Computed values

[r2SCAN molecular dynamics] GaN(0001) with three Cl for every four top Ga atoms, recoil ejection of Cl from the surface, T = 0 K, cell area A = 1.05 nm², E_recoil = 4.642 eV, outward and ⊥ surface, outermost Cl bound to 1 surface Ga, single trajectory: kinetic energy of the Cl along the normal (at 10.46 fs) = 3.78 eV, kinetic energy of the Cl along the normal (at 23.32 fs) = 2.59 eV, kinetic energy of the Cl along the normal (at 38.99 fs) = 1.71 eV, kinetic energy of the Cl along the normal (at 55.83 fs) = 1.17 eV, kinetic energy of the Cl along the normal (at 75.48 fs) = 0.94 eV
[r2SCAN molecular dynamics] Si0.5Ge0.5(100)-(2×1):H, one H per dimer atom, with an Cl areal density of 1.6 nm⁻² replacing H, recoil ejection of Cl from the surface, T = 0 K, cell area A = 1.22 nm², E_recoil = 4.993 eV, outward and ⊥ surface, outermost Cl bound to 1 surface Si, single trajectory: kinetic energy of the Cl along the normal (at 10.19 fs) = 4.09 eV, kinetic energy of the Cl along the normal (at 22.5 fs) = 2.80 eV, kinetic energy of the Cl along the normal (at 35.7 fs) = 1.87 eV, kinetic energy of the Cl along the normal (at 53.3 fs) = 1.12 eV, kinetic energy of the Cl along the normal (at 77.5 fs) = 0.74 eV
[r2SCAN molecular dynamics] clean Mo(100) + 20.2 Cl/nm², recoil ejection of Cl from the surface, 0.79 nm² slab at 0 K, Cl launched at 5.484 eV along the outward normal from 2.27 Å below the top atom, 1 bond to substrate Mo, single run: kinetic energy of the Cl along the normal (at 9.64 fs) = 5.06 eV, kinetic energy of the Cl along the normal (at 20.11 fs) = 4.39 eV, kinetic energy of the Cl along the normal (at 30.98 fs) = 3.90 eV, kinetic energy of the Cl along the normal (at 42.61 fs) = 3.42 eV, kinetic energy of the Cl along the normal (at 53.04 fs) = 3.06 eV, kinetic energy of the Cl along the normal (at 66.41 fs) = 2.62 eV